With a mean-field microkinetic model on RPBE//rev-vdW-DF2 (worse than guessing on published processes), we obtain for thermal ALD of Rh on Rh(111) from [RhCl(CO)2]2, then CH3CH(CH3)OH (doses: 10 Pa for 2 s then 100 Pa for 10 s, with 5 s purges) (remark: this model missed its lab check; the model has no sink for the precursor's carbon, so any that stays limits growth; no growth of Rh; that may be false, as this functional puts deposition too far uphill) a net areal density of Rh atoms added per cycle at 100 °C of 0.00 atoms/nm².